DFT results

| Compound | Symmetry | Case | Method | Quadrupole coupling eQVzz/h of ²⁷Al [MHz] | Net spin on the atom (in its Voronoi cell) [electrons] |
|---|---|---|---|---|---|
| wurtzite aluminum nitride | P6_3mc | defect pair of a Hf-for-Al substitution and a Ti-for-Al substitution (Hf_Al–Ti_Al), charge 0, spin 1, about C1 symmetry, nucleus: Al with 4 N at 1.86 to 1.91 Å, 3.2 Å from the atom with the most spin | PBEsol on HSE06 geometries | 2.90 | 0.010 |
| α-aluminium oxide | - | Mo interstitial defect (Mo_i), charge +2, spin 1, about S6 symmetry, nucleus: Al with 6 O at 1.81 to 2.03 Å, 2.88 Å from the atom with the most spin, mean of 6 alike | PBEsol on HSE06 geometries | -2.38 | 0.006 |